DFT results

Compound  System  Theory  Remark  Result
Si dangling bond (backed by three C) with N in place of the Si near the interface of nitrided SiO2 on the polar faces of 4H-SiC  0.7 Å into the 4H-SiC from interface 1, the Si face, (0001), of 4H-SiC against nitrided SiO2  r2SCAN meta-GGA  one site in one model; not checked against measurements  passivation reaction energy (negative if exothermic) exchanging atoms with N2 molecules and Si (Fermi level at mid-gap of 4H-SiC) 3.25 eV
Si dangling bond (backed by three Si) with N in place of the Si near the interface of SiO2 on Si0.75Ge0.25(001) strained to Si  0.8 Å into the Si0.75Ge0.25 from interface 2  HSE06 hybrid DFT  one site in one model; not checked against measurements  passivation reaction energy (negative if exothermic) exchanging atoms with N2 molecules and Si (Fermi level at mid-gap of Si0.75Ge0.25) -0.25 eV
a Si dangling bond (backed by three C) with N in place of the Si near the interface of Al2O3 on 4H-SiC(0001)  0.9 Å into the 4H-SiC from interface 1, the Si face, (0001), of 4H-SiC against Al2O3  r2SCAN meta-GGA  one site in one model; not checked against measurements  passivation reaction energy (negative if exothermic) exchanging atoms with N2 molecules and Si (Fermi level at mid-gap of 4H-SiC) 2.95 eV